Relaxed structures from a DFT study of Mo(CH2CHCH2)Cp(CO)2 adsorbed on Mo(321) precovered with 10.8 O per nm²

They can include metastable forms and reference structures, such as a clean host or a free molecule. Learned potentials proposed many of the starting structures, and made any amorphous part.

A slab (Mo99O18), relaxed in rev-vdW-DF2 with the first 45 atoms held:
117
Lattice="13.6343 0 0 -5.9991 12.2436 0 0 0 25" pbc="T T F"
Mo 0 0 6
Mo 2.363 1.36 6
Mo 4.727 2.721 6
Mo 7.09 4.081 6
Mo 9.453 5.442 6
Mo -1.818 6.802 6
Mo 0.545 8.162 6
Mo 2.909 9.523 6
Mo 5.272 10.883 6
Mo 9.271 0.291 6.841
Mo 11.635 1.652 6.841
Mo 0.364 3.012 6.841
Mo 2.727 4.373 6.841
Mo 5.09 5.733 6.841
Mo 7.453 7.093 6.841
Mo -3.818 8.454 6.841
Mo -1.454 9.814 6.841
Mo 0.909 11.175 6.841
Mo 4.908 0.583 7.683
Mo 7.272 1.943 7.683
Mo 9.635 3.304 7.683
Mo -1.636 4.664 7.683
Mo 0.727 6.025 7.683
Mo 3.09 7.385 7.683
Mo 5.454 8.745 7.683
Mo 7.817 10.106 7.683
Mo -3.454 11.466 7.683
Mo 0.545 0.875 8.525
Mo 2.909 2.235 8.525
Mo 5.272 3.595 8.525
Mo 7.635 4.956 8.525
Mo 9.998 6.316 8.525
Mo -1.272 7.677 8.525
Mo 1.091 9.037 8.525
Mo 3.454 10.397 8.525
Mo 5.817 11.758 8.525
Mo 9.817 1.166 9.366
Mo 12.18 2.526 9.366
Mo 0.909 3.887 9.366
Mo 3.272 5.247 9.366
Mo 5.636 6.608 9.366
Mo 7.999 7.968 9.366
Mo -3.272 9.328 9.366
Mo -0.909 10.689 9.366
Mo 1.454 12.049 9.366
Mo 3.101 0.117 10.216
Mo 5.466 1.476 10.209
Mo 7.832 2.825 10.195
Mo 10.198 4.186 10.21
Mo -1.072 5.552 10.214
Mo 1.282 6.92 10.216
Mo 3.647 8.272 10.197
Mo 6.017 9.635 10.212
Mo -5.251 10.982 10.215
Mo 12.417 0.409 11.038
Mo 1.14 1.776 11.044
Mo 3.502 3.156 11.045
Mo 5.862 4.498 11.024
Mo 1.675 9.949 11.033
Mo 8.233 5.854 11.055
Mo -3.043 7.213 11.051
Mo -0.682 8.592 11.05
Mo 4.046 11.3 11.055
Mo 8.035 0.678 11.916
Mo 10.386 2.051 11.905
Mo -0.875 3.386 11.938
Mo 3.835 6.138 11.897
Mo 6.218 7.489 11.917
Mo 8.581 8.833 11.933
Mo -2.705 10.205 11.948
Mo -0.36 11.584 11.933
Mo 1.474 4.767 11.95
Mo 6.06 2.421 12.745
Mo 3.693 1.078 12.774
Mo 8.444 3.772 12.752
Mo 10.838 5.095 12.765
Mo -0.487 6.496 12.777
Mo 1.871 7.868 12.76
Mo 4.247 9.211 12.759
Mo 6.664 10.539 12.764
Mo -4.665 11.942 12.774
Mo 12.989 1.256 13.531
Mo 1.75 2.628 13.494
Mo 4.109 4.056 13.516
Mo 6.382 5.307 13.507
Mo -2.457 8.048 13.514
Mo -0.058 9.468 13.509
Mo 2.184 10.788 13.531
Mo 4.709 12.073 13.526
Mo 8.883 6.662 13.577
Mo 8.411 1.46 14.301
Mo 10.789 2.688 14.31
Mo 4.213 6.941 14.301
Mo 6.631 8.154 14.306
O 8.122 4.947 14.412
O 3.942 10.407 14.409
Mo -2.374 10.968 14.437
Mo 5.983 0.099 14.45
Mo -0.503 4.138 14.456
Mo 1.78 5.513 14.461
Mo 8.942 9.554 14.455
O 6.514 2.01 14.73
O 2.305 7.428 14.742
O 4.061 0.651 14.768
O 11.195 4.593 14.75
O -0.133 6.087 14.777
O 7.021 10.055 14.756
O -4.287 11.489 14.772
O 10.153 1.023 15.149
O -0.987 2.325 15.206
O 1.322 3.668 15.164
O 3.585 5.077 15.162
O 5.936 6.503 15.151
O 8.452 7.794 15.247
O -2.85 9.134 15.165
O -0.566 10.518 15.17
O 1.748 11.913 15.195

A slab (Mo99O18), relaxed in rev-vdW-DF2 with the first 45 atoms held:
117
Lattice="13.6343 0 0 -5.9991 12.2436 0 0 0 25" pbc="T T F"
Mo 0 0 6
Mo 2.363 1.36 6
Mo 4.727 2.721 6
Mo 7.09 4.081 6
Mo 9.453 5.442 6
Mo -1.818 6.802 6
Mo 0.545 8.162 6
Mo 2.909 9.523 6
Mo 5.272 10.883 6
Mo 9.271 0.291 6.841
Mo 11.635 1.652 6.841
Mo 0.364 3.012 6.841
Mo 2.727 4.373 6.841
Mo 5.09 5.733 6.841
Mo 7.453 7.093 6.841
Mo -3.818 8.454 6.841
Mo -1.454 9.814 6.841
Mo 0.909 11.175 6.841
Mo 4.908 0.583 7.683
Mo 7.272 1.943 7.683
Mo 9.635 3.304 7.683
Mo -1.636 4.664 7.683
Mo 0.727 6.025 7.683
Mo 3.09 7.385 7.683
Mo 5.454 8.745 7.683
Mo 7.817 10.106 7.683
Mo -3.454 11.466 7.683
Mo 0.545 0.875 8.525
Mo 2.909 2.235 8.525
Mo 5.272 3.595 8.525
Mo 7.635 4.956 8.525
Mo 9.998 6.316 8.525
Mo -1.272 7.677 8.525
Mo 1.091 9.037 8.525
Mo 3.454 10.397 8.525
Mo 5.817 11.758 8.525
Mo 9.817 1.166 9.366
Mo 12.18 2.526 9.366
Mo 0.909 3.887 9.366
Mo 3.272 5.247 9.366
Mo 5.636 6.608 9.366
Mo 7.999 7.968 9.366
Mo -3.272 9.328 9.366
Mo -0.909 10.689 9.366
Mo 1.454 12.049 9.366
Mo 3.111 0.099 10.214
Mo 5.465 1.471 10.212
Mo 7.832 2.826 10.211
Mo 10.197 4.184 10.194
Mo -1.074 5.549 10.212
Mo 1.29 6.905 10.201
Mo 3.647 8.281 10.214
Mo 6.013 9.627 10.198
Mo -5.259 10.995 10.212
Mo 1.144 1.773 11.04
Mo 3.504 3.128 11.039
Mo 5.872 4.503 11.028
Mo 8.222 5.851 11.034
Mo 4.033 11.303 11.048
Mo 12.405 0.412 11.055
Mo -3.045 7.214 11.058
Mo -0.695 8.571 11.054
Mo 1.669 9.945 11.066
Mo 8.005 0.704 11.928
Mo 10.399 2.037 11.92
Mo -0.882 3.412 11.913
Mo 1.496 4.752 11.915
Mo 3.845 6.135 11.919
Mo 6.212 7.486 11.902
Mo 8.581 8.849 11.921
Mo -2.703 10.207 11.924
Mo -0.331 11.564 11.964
Mo 8.437 3.788 12.747
Mo 3.697 1.058 12.768
Mo 6.068 2.44 12.773
Mo 10.81 5.136 12.759
Mo -0.423 6.461 12.763
Mo 1.885 7.863 12.771
Mo 4.287 9.193 12.759
Mo 6.616 10.571 12.768
Mo -4.614 11.915 12.766
Mo -0.56 1.202 13.533
Mo 4.118 3.969 13.466
Mo 6.452 5.405 13.545
Mo 8.754 6.669 13.519
Mo -0.164 9.396 13.542
Mo 4.552 12.146 13.544
Mo 1.716 2.637 13.552
Mo -2.42 8.037 13.591
Mo 2.327 10.762 13.556
Mo 10.79 2.826 14.306
Mo -0.472 4.058 14.331
Mo 1.916 5.537 14.334
Mo 4.253 6.807 14.346
Mo 6.616 8.285 14.337
Mo -4.638 9.523 14.313
Mo 5.999 0.081 14.432
Mo 8.363 1.433 14.445
O 10.498 6.297 14.424
O 1.607 9.042 14.425
O 6.324 11.768 14.414
Mo -2.338 10.929 14.463
O 8.887 3.344 14.727
O -0.003 5.959 14.734
O 4.698 8.713 14.74
O 4.086 0.614 14.767
O 6.447 1.997 14.763
O -4.261 11.429 14.756
O 3.68 5.073 15.127
O 10.132 1.028 15.199
O -1.106 2.388 15.16
O 1.371 3.676 15.206
O 6.068 6.415 15.221
O 8.345 7.866 15.173
O -0.543 10.545 15.212
O 1.797 11.908 15.206
O -2.832 9.17 15.264

A slab (Mo99O18), relaxed in rev-vdW-DF2 with the first 45 atoms held:
117
Lattice="13.6343 0 0 -5.9991 12.2436 0 0 0 25" pbc="T T F"
Mo 0 0 6
Mo 2.363 1.36 6
Mo 4.727 2.721 6
Mo 7.09 4.081 6
Mo 9.453 5.442 6
Mo -1.818 6.802 6
Mo 0.545 8.162 6
Mo 2.909 9.523 6
Mo 5.272 10.883 6
Mo 9.271 0.291 6.841
Mo 11.635 1.652 6.841
Mo 0.364 3.012 6.841
Mo 2.727 4.373 6.841
Mo 5.09 5.733 6.841
Mo 7.453 7.093 6.841
Mo -3.818 8.454 6.841
Mo -1.454 9.814 6.841
Mo 0.909 11.175 6.841
Mo 4.908 0.583 7.683
Mo 7.272 1.943 7.683
Mo 9.635 3.304 7.683
Mo -1.636 4.664 7.683
Mo 0.727 6.025 7.683
Mo 3.09 7.385 7.683
Mo 5.454 8.745 7.683
Mo 7.817 10.106 7.683
Mo -3.454 11.466 7.683
Mo 0.545 0.875 8.525
Mo 2.909 2.235 8.525
Mo 5.272 3.595 8.525
Mo 7.635 4.956 8.525
Mo 9.998 6.316 8.525
Mo -1.272 7.677 8.525
Mo 1.091 9.037 8.525
Mo 3.454 10.397 8.525
Mo 5.817 11.758 8.525
Mo 9.817 1.166 9.366
Mo 12.18 2.526 9.366
Mo 0.909 3.887 9.366
Mo 3.272 5.247 9.366
Mo 5.636 6.608 9.366
Mo 7.999 7.968 9.366
Mo -3.272 9.328 9.366
Mo -0.909 10.689 9.366
Mo 1.454 12.049 9.366
Mo 3.104 0.118 10.216
Mo 5.47 1.472 10.21
Mo 7.826 2.825 10.196
Mo 10.195 4.187 10.209
Mo -1.071 5.545 10.21
Mo 1.285 6.907 10.218
Mo 3.651 8.27 10.197
Mo 6.013 9.636 10.213
Mo -5.255 10.981 10.201
Mo 12.403 0.41 11.041
Mo 5.858 4.497 11.031
Mo -3.042 7.205 11.049
Mo -0.672 8.578 11.034
Mo 1.675 9.941 11.04
Mo 1.131 1.774 11.063
Mo 3.499 3.147 11.052
Mo 8.228 5.857 11.059
Mo 4.041 11.302 11.06
Mo 8.038 0.679 11.919
Mo 10.375 2.064 11.894
Mo 1.477 4.77 11.946
Mo 3.834 6.135 11.907
Mo 6.216 7.494 11.925
Mo 8.589 8.836 11.906
Mo -2.699 10.213 11.914
Mo -0.342 11.567 11.933
Mo -0.867 3.387 11.953
Mo 3.746 1.043 12.772
Mo 6.063 2.421 12.761
Mo 8.438 3.785 12.756
Mo 10.835 5.098 12.753
Mo -0.475 6.498 12.778
Mo 1.885 7.879 12.764
Mo 4.248 9.219 12.766
Mo 6.674 10.546 12.763
Mo -4.648 11.938 12.772
Mo 1.797 2.58 13.547
Mo 4.087 4.023 13.534
Mo 6.391 5.327 13.509
Mo -2.44 8.029 13.479
Mo -0.069 9.466 13.532
Mo 4.687 12.085 13.537
Mo 12.916 1.252 13.564
Mo 8.857 6.697 13.611
Mo 2.196 10.797 13.55
Mo 8.404 1.464 14.309
Mo 10.778 2.711 14.312
Mo 4.227 6.941 14.307
Mo 6.634 8.168 14.33
Mo -4.634 9.582 14.318
Mo -2.279 10.885 14.322
O 1.065 0.878 14.415
O 8.129 4.959 14.419
O 3.957 10.399 14.425
Mo 6.032 0.079 14.483
Mo -0.499 4.136 14.454
Mo 1.806 5.494 14.457
O 6.51 2.009 14.747
O 11.204 4.614 14.74
O 2.316 7.408 14.739
O 7.095 10.062 14.739
O 4.089 0.558 14.757
O -0.106 6.073 14.773
O -2.854 9.161 15.123
O 10.143 1.048 15.159
O 1.31 3.707 15.205
O 3.613 5.067 15.172
O 5.943 6.505 15.161
O -0.458 10.508 15.228
O 1.804 11.922 15.226
O -1.058 2.386 15.251
O 8.432 7.812 15.261

A slab (Mo99O18), relaxed in rev-vdW-DF2 with the first 45 atoms held:
117
Lattice="13.6343 0 0 -5.9991 12.2436 0 0 0 25" pbc="T T F"
Mo 0 0 6
Mo 2.363 1.36 6
Mo 4.727 2.721 6
Mo 7.09 4.081 6
Mo 9.453 5.442 6
Mo -1.818 6.802 6
Mo 0.545 8.162 6
Mo 2.909 9.523 6
Mo 5.272 10.883 6
Mo 9.271 0.291 6.841
Mo 11.635 1.652 6.841
Mo 0.364 3.012 6.841
Mo 2.727 4.373 6.841
Mo 5.09 5.733 6.841
Mo 7.453 7.093 6.841
Mo -3.818 8.454 6.841
Mo -1.454 9.814 6.841
Mo 0.909 11.175 6.841
Mo 4.908 0.583 7.683
Mo 7.272 1.943 7.683
Mo 9.635 3.304 7.683
Mo -1.636 4.664 7.683
Mo 0.727 6.025 7.683
Mo 3.09 7.385 7.683
Mo 5.454 8.745 7.683
Mo 7.817 10.106 7.683
Mo -3.454 11.466 7.683
Mo 0.545 0.875 8.525
Mo 2.909 2.235 8.525
Mo 5.272 3.595 8.525
Mo 7.635 4.956 8.525
Mo 9.998 6.316 8.525
Mo -1.272 7.677 8.525
Mo 1.091 9.037 8.525
Mo 3.454 10.397 8.525
Mo 5.817 11.758 8.525
Mo 9.817 1.166 9.366
Mo 12.18 2.526 9.366
Mo 0.909 3.887 9.366
Mo 3.272 5.247 9.366
Mo 5.636 6.608 9.366
Mo 7.999 7.968 9.366
Mo -3.272 9.328 9.366
Mo -0.909 10.689 9.366
Mo 1.454 12.049 9.366
Mo 3.104 0.117 10.214
Mo 5.465 1.472 10.21
Mo 7.829 2.816 10.196
Mo 10.197 4.186 10.213
Mo -1.072 5.555 10.213
Mo 1.281 6.917 10.202
Mo 3.645 8.277 10.205
Mo 6.017 9.628 10.212
Mo -5.254 10.985 10.213
Mo 12.415 0.407 11.039
Mo 1.142 1.78 11.047
Mo 3.503 3.149 11.041
Mo 5.867 4.495 11.024
Mo -0.693 8.589 11.042
Mo 8.232 5.846 11.055
Mo -3.046 7.215 11.052
Mo 1.664 9.945 11.069
Mo 4.044 11.296 11.067
Mo 8.036 0.681 11.909
Mo 10.384 2.049 11.904
Mo -0.875 3.392 11.94
Mo 1.482 4.768 11.918
Mo 3.835 6.142 11.878
Mo 6.236 7.478 11.914
Mo 8.587 8.832 11.932
Mo -2.722 10.219 11.934
Mo -0.352 11.583 11.951
Mo 6.071 2.43 12.749
Mo 3.691 1.079 12.773
Mo 8.449 3.769 12.757
Mo 10.84 5.106 12.768
Mo -0.483 6.502 12.769
Mo 1.9 7.876 12.784
Mo 4.291 9.164 12.776
Mo 6.672 10.531 12.759
Mo -4.666 11.955 12.781
Mo 12.991 1.259 13.518
Mo 1.752 2.664 13.515
Mo 4.093 4.028 13.495
Mo 6.394 5.331 13.54
Mo -2.45 8.067 13.521
Mo -0.168 9.437 13.524
Mo 4.702 12.049 13.539
Mo 8.876 6.661 13.578
Mo 2.225 10.765 13.592
Mo 4.29 6.861 14.216
Mo 8.421 1.424 14.289
Mo 10.806 2.689 14.309
Mo 1.856 5.587 14.326
Mo 6.67 8.151 14.324
O 8.137 4.934 14.419
O 4.009 10.373 14.432
Mo -2.375 10.982 14.442
Mo 6.001 0.091 14.456
Mo -0.501 4.136 14.462
O 1.535 9.026 14.453
Mo 8.942 9.557 14.465
O 6.532 1.993 14.731
O 11.195 4.601 14.748
O 4.075 0.654 14.765
O -0.054 6.07 14.756
O 7.019 10.061 14.757
O -4.294 11.494 14.771
O 10.175 1.023 15.149
O 3.585 5.16 15.139
O -0.977 2.321 15.203
O 1.308 3.7 15.165
O 6.015 6.521 15.212
O -2.861 9.148 15.179
O -0.608 10.564 15.216
O 1.753 11.938 15.249
O 8.498 7.785 15.255

A slab (C10H10Mo100O20), relaxed in rev-vdW-DF2 with the first 45 atoms held:
140
Lattice="13.6343 0 0 -5.9991 12.2436 0 0 0 30" pbc="T T F"
Mo 0 0 6
Mo 2.363 1.36 6
Mo 4.727 2.721 6
Mo 7.09 4.081 6
Mo 9.453 5.442 6
Mo -1.818 6.802 6
Mo 0.545 8.162 6
Mo 2.909 9.523 6
Mo 5.272 10.883 6
Mo 9.271 0.291 6.841
Mo 11.635 1.652 6.841
Mo 0.364 3.012 6.841
Mo 2.727 4.373 6.841
Mo 5.09 5.733 6.841
Mo 7.453 7.093 6.841
Mo -3.818 8.454 6.841
Mo -1.454 9.814 6.841
Mo 0.909 11.175 6.841
Mo 4.908 0.583 7.683
Mo 7.272 1.943 7.683
Mo 9.635 3.304 7.683
Mo -1.636 4.664 7.683
Mo 0.727 6.025 7.683
Mo 3.09 7.385 7.683
Mo 5.454 8.745 7.683
Mo 7.817 10.106 7.683
Mo -3.454 11.466 7.683
Mo 0.545 0.875 8.525
Mo 2.909 2.235 8.525
Mo 5.272 3.595 8.525
Mo 7.635 4.956 8.525
Mo 9.998 6.316 8.525
Mo -1.272 7.677 8.525
Mo 1.091 9.037 8.525
Mo 3.454 10.397 8.525
Mo 5.817 11.758 8.525
Mo 9.817 1.166 9.366
Mo 12.18 2.526 9.366
Mo 0.909 3.887 9.366
Mo 3.272 5.247 9.366
Mo 5.636 6.608 9.366
Mo 7.999 7.968 9.366
Mo -3.272 9.328 9.366
Mo -0.909 10.689 9.366
Mo 1.454 12.049 9.366
Mo 3.098 0.104 10.181
Mo 5.479 1.467 10.205
Mo 7.851 2.814 10.179
Mo 10.185 4.174 10.229
Mo -1.117 5.532 10.206
Mo 1.242 6.898 10.206
Mo 3.612 8.248 10.192
Mo 6.001 9.612 10.189
Mo -5.279 10.985 10.181
Mo 12.362 0.397 11.04
Mo 1.096 1.785 11.04
Mo 5.851 4.491 11.046
Mo 4.001 11.261 11.043
Mo 3.47 3.151 11.057
Mo 8.187 5.809 11.054
Mo -3.11 7.182 11.067
Mo -0.739 8.563 11.066
Mo 1.627 9.905 11.066
Mo 8.014 0.636 11.935
Mo 10.371 2.025 11.946
Mo -0.923 3.403 11.932
Mo 1.413 4.806 11.925
Mo 3.786 6.144 11.905
Mo 6.144 7.512 11.872
Mo 8.518 8.879 11.936
Mo -2.742 10.238 11.903
Mo -0.39 11.52 11.932
Mo 6.094 2.33 12.628
Mo 3.719 1.004 12.688
Mo 4.26 9.153 12.735
Mo 6.578 10.561 12.706
Mo -4.674 11.965 12.67
Mo 8.405 3.649 12.768
Mo -0.551 6.463 12.761
Mo 1.812 7.824 12.757
Mo 10.822 5.087 12.855
Mo 3.938 3.98 13.5
Mo 8.469 6.673 13.511
Mo -2.711 8.012 13.499
Mo 12.786 1.228 13.607
Mo 1.535 2.668 13.589
Mo 6.25 5.343 13.568
Mo 2.023 10.718 13.626
Mo 4.471 12.056 13.596
Mo -0.397 9.421 13.759
O 2.378 0.705 14.185
O 4.795 2.065 14.154
O 2.92 8.799 14.226
O 5.331 10.084 14.237
O 7.671 11.549 14.216
O 0.475 7.464 14.263
Mo 4.132 6.963 14.42
Mo -4.771 9.871 14.404
Mo 5.872 0.167 14.498
Mo 8.277 1.293 14.516
Mo 1.682 5.572 14.535
Mo 6.582 8.205 14.598
Mo -2.511 11.222 14.593
O 8.788 3.192 14.741
Mo -0.67 4.013 14.666
C 10.194 6.344 14.709
Mo 10.698 2.641 14.8
O 0.236 2.288 15.019
O 2.576 3.825 14.97
O 10.81 5.176 14.971
O 3.061 11.803 15.021
O 11.441 0.84 15.071
O 0.634 10.623 15.077
C -2.921 9.161 15.389
O -1.644 9.556 15.557
H 6.269 3.446 15.734
C 6.297 4.536 15.682
O 2.759 6.592 15.74
O 6.938 1.238 15.808
O 0.244 5.19 15.825
C 7.446 5.34 15.805
H 8.443 4.927 15.923
C 5.135 5.397 15.854
O 7.707 9.254 15.917
O -1.596 12.196 15.857
Mo 9.363 7.865 15.966
O 11.786 3.264 16.128
H 4.218 4.957 16.248
C 7.064 6.69 16.232
C 5.593 6.756 16.288
H 7.578 7.139 17.107
H 5.086 7.284 17.1
H -2.13 6.017 17.151
H -1.71 7.814 17.178
C -2.47 7.04 17.308
C 10.044 7.273 18.119
H -3.581 9.445 18.12
C 9.446 8.541 18.213
H 9.473 6.402 18.467
H 8.498 8.663 18.738

A slab (C10H10Mo100O20), relaxed in rev-vdW-DF2 with the first 45 atoms held:
140
Lattice="13.6343 0 0 -5.9991 12.2436 0 0 0 30" pbc="T T F"
Mo 0 0 6
Mo 2.363 1.36 6
Mo 4.727 2.721 6
Mo 7.09 4.081 6
Mo 9.453 5.442 6
Mo -1.818 6.802 6
Mo 0.545 8.162 6
Mo 2.909 9.523 6
Mo 5.272 10.883 6
Mo 9.271 0.291 6.841
Mo 11.635 1.652 6.841
Mo 0.364 3.012 6.841
Mo 2.727 4.373 6.841
Mo 5.09 5.733 6.841
Mo 7.453 7.093 6.841
Mo -3.818 8.454 6.841
Mo -1.454 9.814 6.841
Mo 0.909 11.175 6.841
Mo 4.908 0.583 7.683
Mo 7.272 1.943 7.683
Mo 9.635 3.304 7.683
Mo -1.636 4.664 7.683
Mo 0.727 6.025 7.683
Mo 3.09 7.385 7.683
Mo 5.454 8.745 7.683
Mo 7.817 10.106 7.683
Mo -3.454 11.466 7.683
Mo 0.545 0.875 8.525
Mo 2.909 2.235 8.525
Mo 5.272 3.595 8.525
Mo 7.635 4.956 8.525
Mo 9.998 6.316 8.525
Mo -1.272 7.677 8.525
Mo 1.091 9.037 8.525
Mo 3.454 10.397 8.525
Mo 5.817 11.758 8.525
Mo 9.817 1.166 9.366
Mo 12.18 2.526 9.366
Mo 0.909 3.887 9.366
Mo 3.272 5.247 9.366
Mo 5.636 6.608 9.366
Mo 7.999 7.968 9.366
Mo -3.272 9.328 9.366
Mo -0.909 10.689 9.366
Mo 1.454 12.049 9.366
Mo 3.101 0.116 10.22
Mo 5.465 1.475 10.21
Mo 7.831 2.821 10.193
Mo 10.198 4.184 10.21
Mo -1.072 5.555 10.214
Mo 1.282 6.922 10.216
Mo 3.648 8.272 10.198
Mo 6.013 9.636 10.209
Mo -5.251 10.979 10.214
Mo 12.421 0.408 11.041
Mo 1.142 1.773 11.043
Mo 3.503 3.156 11.045
Mo 5.861 4.499 11.025
Mo 8.231 5.846 11.046
Mo -3.047 7.212 11.047
Mo 1.677 9.95 11.033
Mo -0.685 8.594 11.052
Mo 4.05 11.3 11.056
Mo 8.038 0.677 11.915
Mo 10.387 2.052 11.904
Mo -0.876 3.388 11.933
Mo 1.472 4.771 11.945
Mo 3.836 6.14 11.898
Mo 6.222 7.487 11.92
Mo 8.573 8.829 11.923
Mo -0.361 11.582 11.933
Mo -2.716 10.202 11.951
Mo 6.061 2.421 12.745
Mo 8.444 3.772 12.749
Mo 3.69 1.079 12.781
Mo 10.836 5.099 12.764
Mo -0.49 6.503 12.776
Mo 1.871 7.872 12.761
Mo 4.251 9.21 12.758
Mo 6.683 10.527 12.763
Mo -4.661 11.933 12.794
Mo 12.993 1.261 13.525
Mo 1.751 2.637 13.484
Mo 4.109 4.058 13.516
Mo 6.381 5.308 13.507
Mo -2.469 8.06 13.515
Mo -0.055 9.471 13.507
Mo 2.191 10.791 13.53
Mo 4.712 12.072 13.528
Mo 8.878 6.683 13.565
Mo 8.42 1.463 14.299
Mo 10.792 2.689 14.307
Mo 4.217 6.944 14.3
Mo 6.643 8.163 14.317
Mo 5.99 0.1 14.445
Mo -0.503 4.143 14.445
O 8.127 4.951 14.399
O 3.95 10.406 14.412
Mo -2.381 10.957 14.441
Mo 1.782 5.518 14.457
Mo 8.932 9.564 14.565
O 6.522 2.009 14.731
O 2.309 7.431 14.743
O 4.07 0.64 14.781
O 11.197 4.596 14.75
O -0.133 6.09 14.776
O 6.97 10.079 14.751
O -4.28 11.524 14.786
O 10.158 1.024 15.155
O -0.985 2.331 15.218
O 1.32 3.672 15.162
O 3.584 5.081 15.166
O 5.94 6.51 15.153
O 8.458 7.727 15.236
O -2.82 9.119 15.175
O -0.565 10.524 15.172
O 1.752 11.917 15.197
H 2.306 1.271 16.443
H 12.332 0.276 16.647
O 8.701 9.81 16.922
C 2.145 1.449 17.503
H 0.398 2.84 17.513
H 6.118 10.915 17.529
C -5.059 10.768 17.617
C 6.393 11.97 17.588
C 1.148 2.288 18.074
H 3.773 0.233 18.467
C 2.916 0.894 18.57
Mo 0.768 0.03 18.772
C 12.213 0.433 18.801
H 12.045 1.514 18.781
C 1.304 2.265 19.489
C 2.391 1.404 19.798
C 6.447 12.009 20.029
C -4.89 10.884 20.112
H 6.191 10.952 20.119
H 0.691 2.802 20.21
H 2.767 1.182 20.794
O -4.66 10.06 20.899
H 12.396 0.333 20.96

A slab (C10H10Mo100O20), relaxed in rev-vdW-DF2 with the first 45 atoms held:
140
Lattice="13.6343 0 0 -5.9991 12.2436 0 0 0 30" pbc="T T F"
Mo 0 0 6
Mo 2.363 1.36 6
Mo 4.727 2.721 6
Mo 7.09 4.081 6
Mo 9.453 5.442 6
Mo -1.818 6.802 6
Mo 0.545 8.162 6
Mo 2.909 9.523 6
Mo 5.272 10.883 6
Mo 9.271 0.291 6.841
Mo 11.635 1.652 6.841
Mo 0.364 3.012 6.841
Mo 2.727 4.373 6.841
Mo 5.09 5.733 6.841
Mo 7.453 7.093 6.841
Mo -3.818 8.454 6.841
Mo -1.454 9.814 6.841
Mo 0.909 11.175 6.841
Mo 4.908 0.583 7.683
Mo 7.272 1.943 7.683
Mo 9.635 3.304 7.683
Mo -1.636 4.664 7.683
Mo 0.727 6.025 7.683
Mo 3.09 7.385 7.683
Mo 5.454 8.745 7.683
Mo 7.817 10.106 7.683
Mo -3.454 11.466 7.683
Mo 0.545 0.875 8.525
Mo 2.909 2.235 8.525
Mo 5.272 3.595 8.525
Mo 7.635 4.956 8.525
Mo 9.998 6.316 8.525
Mo -1.272 7.677 8.525
Mo 1.091 9.037 8.525
Mo 3.454 10.397 8.525
Mo 5.817 11.758 8.525
Mo 9.817 1.166 9.366
Mo 12.18 2.526 9.366
Mo 0.909 3.887 9.366
Mo 3.272 5.247 9.366
Mo 5.636 6.608 9.366
Mo 7.999 7.968 9.366
Mo -3.272 9.328 9.366
Mo -0.909 10.689 9.366
Mo 1.454 12.049 9.366
Mo 3.102 0.094 10.183
Mo 5.477 1.462 10.204
Mo 7.854 2.82 10.179
Mo 10.185 4.173 10.216
Mo -1.1 5.542 10.222
Mo 1.247 6.894 10.201
Mo 3.608 8.244 10.198
Mo 5.991 9.613 10.191
Mo -5.273 10.984 10.178
Mo 12.36 0.398 11.033
Mo 1.103 1.781 11.027
Mo 3.475 3.151 11.048
Mo 5.856 4.494 11.043
Mo 8.188 5.813 11.046
Mo -3.102 7.183 11.067
Mo -0.744 8.558 11.09
Mo 1.628 9.904 11.056
Mo 3.997 11.267 11.05
Mo 8.016 0.639 11.933
Mo 10.376 2.031 11.941
Mo -0.918 3.413 11.917
Mo 1.42 4.796 11.936
Mo 3.787 6.149 11.905
Mo 6.137 7.508 11.87
Mo 8.505 8.889 11.924
Mo -2.725 10.232 11.941
Mo -0.372 11.51 11.938
Mo 6.106 2.328 12.615
Mo 3.726 0.995 12.682
Mo 4.259 9.152 12.743
Mo 6.571 10.567 12.698
Mo -4.679 11.959 12.665
Mo 8.417 3.663 12.775
Mo 10.789 5.073 12.825
Mo -0.465 6.506 12.788
Mo 1.821 7.861 12.759
Mo 3.981 3.965 13.483
Mo 8.474 6.69 13.482
Mo -2.716 8.012 13.527
Mo 12.782 1.241 13.596
Mo 1.545 2.616 13.555
Mo 6.25 5.35 13.571
Mo 1.993 10.702 13.641
Mo 4.464 12.069 13.596
Mo -0.405 9.491 13.922
O 4.802 2.079 14.146
O 2.365 0.716 14.176
O 5.331 10.091 14.234
O 7.662 11.559 14.208
O 2.924 8.797 14.251
Mo 4.117 6.986 14.412
O -0.922 7.6 14.409
Mo -4.78 9.883 14.405
Mo 5.853 0.25 14.514
Mo 8.288 1.313 14.499
Mo -0.633 4.028 14.604
Mo 1.814 5.453 14.578
Mo 6.598 8.218 14.592
Mo -2.536 11.275 14.642
C 10.14 6.345 14.704
Mo 10.712 2.681 14.78
O 8.797 3.216 14.754
O 10.835 5.221 14.931
O 0.246 2.292 14.996
O 2.631 3.695 14.956
O 3.051 11.817 15.012
O 11.438 0.871 15.062
O 0.609 10.701 15.122
C -2.931 9.178 15.406
C 6.231 4.578 15.727
O 2.653 6.669 15.726
O -1.727 9.692 15.713
O 6.945 1.302 15.801
H 6.174 3.489 15.775
O 0.348 5.189 15.792
O 4.381 0.057 15.868
C 7.401 5.34 15.851
C 5.094 5.48 15.889
O 7.688 9.276 15.927
H 8.39 4.907 15.95
Mo 9.323 7.889 15.975
O 11.82 3.312 16.086
C 7.065 6.713 16.239
H 4.174 5.067 16.308
C 5.596 6.828 16.304
H 7.601 7.161 17.109
H 5.109 7.386 17.108
H -1.719 7.667 17.063
H -2.289 5.917 17.176
C -2.531 6.974 17.288
H -3.393 9.511 18.034
C -3.588 7.35 18.127
C -4.073 8.668 18.175
H 9.418 6.552 18.545
H 8.642 8.889 18.719
